{"compound": "m-hafnium oxide", "system": "Zr_{Hf}-C_{O} pair, charge +4, at a 3-fold site of O, C1 symmetry, local vibrational mode: the 2nd highest of 3, mainly a stretch of O-C", "method": "PBEsol at r2SCAN's lattice", "remark": "its lab check passed, but had no case like this", "harmonic vibrational frequency [cm⁻¹]": 1181}
{"compound": "gaseous SiFI⁺", "system": "doublet, cation of: fluoroiodosilylene", "method": "ωB97X-D3(BJ)", "harmonic vibrational frequency of mode 1 of 3 (ascending order) [cm⁻¹]": 184, "harmonic vibrational frequency of mode 2 of 3 (ascending order) [cm⁻¹]": 395, "harmonic vibrational frequency of mode 3 of 3 (ascending order) [cm⁻¹]": 1003}
{"compound": "wurtzite GaN", "space_group": "P63mc", "system": "Al on Ga's site next to interstitial N, charge -1, C1 symmetry, local vibrational mode: the 2nd highest of 8", "method": "RPBE at r2SCAN's lattice", "harmonic vibrational frequency [cm⁻¹]": 790}
{"compound": "β-phase Si3N4 (0001) surface with areal densities of 6.0 NH2/nm² and 6.0 NH/nm²", "system": "band of the symmetric Hf-O stretch of O bonded to C and Hf (one mode per cell) at the reacting site after the step N-H* + Hf(OMe)4 → N-Hf(OMe)3* + MeOH, computational cell 1.5 nm² in area", "method": "DFT (PBEsol)", "remark": "such values missed their lab check in r2SCAN+rVV10; the product may have lower forms; less sure, as it couples to atoms that were held", "harmonic frequency [cm⁻¹]": 474}
{"compound": "α-cristobalite SiO2(101) with 4.9 single silanols per nm²", "system": "band of the O-H stretch of OH bonded to Si (3 modes per cell) at the reacting site before the step O-H* + Si(nPr)(OMe)3 → O-Si(nPr)(OMe)2* + MeOH, 1.6 nm² cell", "method": "DFT (PBEsol)", "remark": "such values missed their lab check in r2SCAN+rVV10", "ω_harm (intensity-weighted mean) [cm⁻¹]": 3588}
{"compound": "α-alumina", "system": "N_{O}-C_{Al} pair, charge 0, C1 symmetry, local vibrational mode: the 2nd highest of 3", "method": "HSE06 at r2SCAN's lattice", "remark": "its lab check passed, but had no case like this", "harmonic vibrational frequency [cm⁻¹]": 1197}
{"compound": "bixbyite In2O3", "space_group": "Ia-3", "system": "C on O's site next to interstitial H, charge -1, C1 symmetry, local vibrational mode: the highest of 4, mainly a stretch of C-H", "method": "HSE06 at r2SCAN's lattice", "harmonic vibrational frequency [cm⁻¹]": 3065}
{"compound": "(001)-oriented silicon (2×1 surface, bare apart from the active site)", "system": "band of the twist of SiH2 bonded to two Si (mixed with the motion of the slab's own bonds; one mode per cell) at the reacting site before the step SiH2* → Si* + H2(g) (bridging the two atoms of one dimer (Si and Si)), computational cell 2.4 nm² in area", "method": "rev-vdW-DF2", "harmonic frequency [cm⁻¹]": 534}
{"compound": "rock salt magnesium oxide", "system": "H_{i}-H_{i} pair, charge 0, C3v symmetry, local vibrational mode: the highest of 4, mainly a stretch of H-H", "method": "r2SCAN meta-GGA", "remark": "the structure may be metastable in r2SCAN; the structure changed as it relaxed; rough, as the stretch pulls hard on its neighbours", "harmonic vibrational frequency [cm⁻¹]": 3474, "harmonic wavenumber for a supercell of 78 lattice sites with single-k-point sampling [cm⁻¹]": 3496, "harmonic frequency with both H atoms of the defect replaced by D [cm⁻¹]": 2460}
{"compound": "HfZrO4 (HZO)", "space_group": "No. 7", "system": "N_{i} defect, polar orthorhombic phase, Hf and Zr in alternate (001) planes, charge +3, C1 symmetry, local vibrational mode: the highest of 2", "method": "PBEsol at r2SCAN's lattice", "remark": "its lab check passed, but had no case like this", "harmonic vibrational frequency [cm⁻¹]": 1004}
{"compound": "pristine Ge(001)(2×1)", "system": "band of the Si-H stretch of SiH3 bonded to Si (the higher in wavenumber of 2 such; one mode per cell) at the reacting site after the step Si2H6(g) → Si2H5* + H* (at neighbouring atoms of two dimers in one row (bare Ge and bare Ge)), computational cell 2.6 nm² in area", "method": "rev-vdW-DF2", "remark": "the product may have lower forms", "harmonic frequency [cm⁻¹]": 2125}
{"compound": "diamond(111) with each topmost C atom bonded to one H atom", "system": "gain peak (mostly the symmetric C-H stretch of CH3 bonded to Si) in the infrared difference spectrum (after less before, reacting groups only, field normal to the surface, 20 cm-1 line width) of the step C-H* + SiMe3(NMe2) → C-SiMe3* + HNMe2, computational cell 0.9 nm² in area", "method": "r2SCAN+rVV10", "remark": "the product may have lower forms", "harmonic frequency [cm⁻¹]": 3004}
{"compound": "4H-SiC(0001) with one Si–OH bond at every outermost Si atom", "system": "band of the bend of OH bonded to Si (2 modes per cell) at the reacting site after the step O-H* + SiMe3(NMe2) → O-SiMe3* + HNMe2, computational cell 1.0 nm² in area", "method": "rev-vdW-DF2", "remark": "an idealized termination; the product may have lower forms", "ω_harm (intensity-weighted mean) [cm⁻¹]": 934}
{"compound": "bare Al(111) surface", "system": "band of the Al-Cl stretch of Cl bonded to Al (one mode per cell) at the reacting site after the step MoOCl4 → MoOCl3* + Cl*, computational cell 1.1 nm² in area", "method": "r2SCAN+rVV10", "remark": "such values missed their lab check in r2SCAN+rVV10; the product may have lower forms", "harmonic frequency [cm⁻¹]": 425}
{"compound": "bare Co(0001)", "system": "band of the umbrella of CH3 bonded to C (one mode per cell) at the reacting site after the step EtSH → SEt* + H* (EtSH dissociates at a bond to H), 0.8 nm² cell", "method": "r2SCAN+rVV10", "remark": "such values missed their lab check in r2SCAN+rVV10; the product may have lower forms", "harmonic frequency [cm⁻¹]": 1384}
{"compound": "hydroxylated (-111) surface of monoclinic ZrO2 with 2.3 terminal OH/nm², 2.3 bridging OH/nm² and 2.3 H2O/nm²", "system": "band of the rock of OH2 bonded to Zr (mixed with the wag of OH2 bonded to Zr; bend of OH bonded to two Zr; one mode per cell), computational cell 1.3 nm² in area", "method": "DFT (PBEsol)", "remark": "such values missed their lab check in r2SCAN+rVV10", "harmonic frequency [cm⁻¹]": 698}
{"compound": "beta-Ga2O3", "space_group": "C2/m", "system": "Al on Ga's site next to interstitial H, charge +1, at a 6-fold site of Ga, Cs symmetry, local vibrational mode: the highest of 2, mainly a stretch of O-H", "method": "r2SCAN meta-GGA", "harmonic vibrational frequency [cm⁻¹]": 3609, "harmonic wavenumber with deuterium substituted for the hydrogen atom of the defect [cm⁻¹]": 2624, "harmonic wavenumber after ¹⁶O → ¹⁸O isotopic substitution of one oxygen atom 0.97 Å from the defect's hydrogen [cm⁻¹]": 3597}
{"compound": "2H-WSe2", "space_group": "P63/mmc", "system": "N on Se's site next to Ta on W's site, 2H polytype, at the measured lattice, charge -1, Cs symmetry, local vibrational mode: the 3rd highest of 4", "method": "RPBE", "harmonic vibrational frequency [cm⁻¹]": 536}